Calculated properties

[r2SCAN meta-GGA] orthorhombic Co5Ni (Cmmm): unscreened plasma frequency = 7.07 eV, rms band velocity at the Fermi level = 5.01 ×10⁵ m/s, ρλ = 6.84 ×10⁻¹⁶ Ω m², smallest principal plasma frequency = 7.04 eV, maximum Drude plasma frequency = 7.10 eV, product of bulk resistivity and mean free path (ρ_0λ) along the optimal axis = 6.38 ×10⁻¹⁶ Ω m²
[r2SCAN meta-GGA] trigonal V2Mn4Al3 (P-3m1): unscreened plasma frequency = 1.71 eV, rms band velocity at the Fermi level = 1.85 ×10⁵ m/s, ρλ = 35.0 ×10⁻¹⁶ Ω m², smallest principal plasma frequency = 1.00 eV, maximum Drude plasma frequency = 1.97 eV, product of bulk resistivity and mean free path (ρ_0λ) along the optimal axis = 27.0 ×10⁻¹⁶ Ω m²
[r2SCAN meta-GGA] Lu5Si3C (P63/mcm): unscreened plasma frequency = 2.35 eV, rms band velocity at the Fermi level = 2.66 ×10⁵ m/s, ρλ = 26.6 ×10⁻¹⁶ Ω m², smallest principal plasma frequency = 1.53 eV, maximum Drude plasma frequency = 3.44 eV, product of bulk resistivity and mean free path (ρ_0λ) along the optimal axis = 14.4 ×10⁻¹⁶ Ω m²
[r2SCAN meta-GGA] monoclinic Ba4Ir3O10 (P21/c): unscreened plasma frequency = 0.57 eV, rms band velocity at the Fermi level = 0.91 ×10⁵ m/s, ρλ = 154 ×10⁻¹⁶ Ω m², smallest principal plasma frequency = 0.35 eV, maximum Drude plasma frequency = 0.66 eV, product of bulk resistivity and mean free path (ρ_0λ) along the optimal axis = 121 ×10⁻¹⁶ Ω m²